DFT results

Calculations on the reaction O-WF5* + MeNH2 → O-WF4(NHMe)* + HF (co-reactant's ligand exchange; following O-H* + WF6 → O-WF5* + HF; the grafted W is bonded to one O of the surface) on α-cristobalite SiO2(101) with 4.9 single silanols per nm² (1.63 nm² cell) with r²SCAN+rVV10 yield a top of the slab's occupied states referenced to vacuum before the step of -8.51 eV, a slab LUMO energy relative to vacuum before the reaction step of -5.16 eV, a slab HOMO energy vs. vacuum after reaction (any gas-phase product removed) of -7.74 eV and a slab ε<sub>LUMO</sub> referenced to the vacuum level (after the step, any evolved gas removed) of -4.53 eV.
Calculations on the reaction O-H* + Ti(NMe2)4 → O-Ti(NMe2)3* + HNMe2 (first ligand exchange) on Si(100)-2×1 saturated with coadsorbed OH and H (one pair per dimer, all OH on one side of the row) (in-plane supercell area of 1.18 nm²) with r²SCAN+rVV10 (remark: its k-points omit Γ, so the gap may be too wide) yield a top of the slab's occupied states referenced to vacuum before the step of -4.93 eV, a slab LUMO energy relative to vacuum before the reaction step of -3.39 eV and a slab HOMO energy vs. vacuum after reaction (any gas-phase product removed) of -4.33 eV.
Calculations on the reaction O-H* + (O)2GaMe* → (O)3Ga* + CH4 (later ligand exchange; following O-H* + GaMe3 → O-GaMe2* + CH4 and then O-H* + O-GaMe2* → (O)2GaMe* + CH4; the grafted Ga is bonded to two O and one OH of the surface) on hydroxylated α-Al<sub>2</sub>O<sub>3</sub>(0001), with 15.3 bridging OH per nm² (in-plane supercell area of 1.37 nm²) with r²SCAN+rVV10 yield a top of the slab's occupied states referenced to vacuum before the step of -5.63 eV, a slab LUMO energy relative to vacuum before the reaction step of -0.77 eV and a Δμ<sub>z</sub> per cell at the TS relative to the surface before reaction (z along the outward normal) of 0.13 e Å.
Calculations on the etch step *Al + *NH2 + HCl(g) → *Al-Cl + NH3(g) (HCl turning NH2 into NH3; once the site has reacted with 1 HCl) on AlN(10-10), with one F on each top Al and one H on each top N (0.93 nm² cell) with r²SCAN+rVV10 yield a highest occupied orbital energy of the initial slab on the absolute vacuum scale of -8.75 eV and a lowest unoccupied level of the slab relative to the vacuum level before reaction of -3.49 eV.
Calculations on the reaction N-H* + Ga(NMe2)3 → N-Ga(NMe2)2* + HNMe2 (first ligand exchange) on (0001) face of β-Si<sub>3</sub>N<sub>4</sub> bearing 6.0 NH<sub>2</sub> and 6.0 NH per 100 Å² (in-plane supercell area of 1.50 nm²) with r²SCAN+rVV10 yield a slab HOMO energy vs. vacuum after reaction (any gas-phase product removed) of -4.29 eV, a slab ε<sub>LUMO</sub> referenced to the vacuum level (after the step, any evolved gas removed) of -0.72 eV and a net change over the step in the simulation cell's out-of-plane dipole (positive outwards, initial surface to final surface, any gas-phase product removed) of -0.03 e Å.